At the r2SCANh level, ordered RaZr₀.₅Ti₀.₅O₃ (Amm2) shows a net magnetic moment μ of 0.00 μ_B/atom.
According to r2SCAN+rVV10, RbMn(OH)4 (P-1) has a mass per unit volume of 3.35 g/cm^3 and a cohesive energy of 3.96 eV/atom.
According to PBE, Na1 P1 Sr1 (P6̄2m) has an enthalpy of formation of -0.82 eV/atom.
At the PBE level, YB (R-3m) shows a mean atomic volume of 17.1 Å³ per atom.
According to r2SCAN+U, NiCrO3 (R3c) has a maximum atomic magnetic moment μ_max of 2.23 Bohr magnetons, a μ_0M_s of 0.99 T, an abs((N_↑ − N_↓)/(N_↑ + N_↓)) at E_F of 100 % and an energy of the lowest non-ferromagnetic order relative to the ferromagnetic state of 43 meV per magnetic atom.
At the G0W0 with the Bethe-Salpeter equation (from r2SCAN) level, Ac1 Ba2 O6 Ta1 (C2/m) shows a G0W0-BSE energy of the first direct exciton of 5.10 eV and a calculated binding energy of the exciton associated with the optical gap of 0.64 eV.
At the HSEsol level, Li2BaSiSe4 (I-42m) shows an enthalpy of formation of -1.40 eV/atom.
At the r²SCAN level, Cu1 F5 Rb3 (I4/mcm) shows a mean atomic volume of 18.8 Å³ per atom.
At the r²SCAN level, La2 O10 Sr7 (R3̄m) shows a net magnetic moment μ of 0.00 μ_B/atom.
According to HSE06, Cl5 Cu4 Rb1 (I4̄) has a mean atomic volume of 23.5 Å³ per atom.
According to HSE06, Bi2 Ge1 O5 (Cmc2₁) has a calculated minimum direct band gap of 3.87 eV, a mass per unit volume of 7.96 g/cm^3 and an energy relative to the most stable decomposition products of 20 meV atom⁻¹. As measured, Bi2 Ge1 O5 (orthorhombic, Cmc21) has an optical gap of 3.35 eV (powder, nanostructure, from absorption edge near 370 nm, nanosheet microflowers, UV-vis diffuse reflectance).
At the HSE06 level, B1 Na1 O6 Si2 (C2) shows a calculated minimum direct band gap of 7.57 eV.
According to r²SCAN, K6 Mg1 Si8 (Pnnm) has a mean atomic volume of 31.4 Å³ per atom.
At the vdW-DF-cx level, AsTe (P21/m) shows a mean atomic volume of 26.4 Å³ per atom.
At the r²SCAN level, Rb2Hg3F9 (Cmmm) shows a calculated electronic band gap of 0.00 eV.
At the r²SCAN level, Br2 Nb1 S2 (C2/m) shows a calculated electronic band gap of 1.70 eV.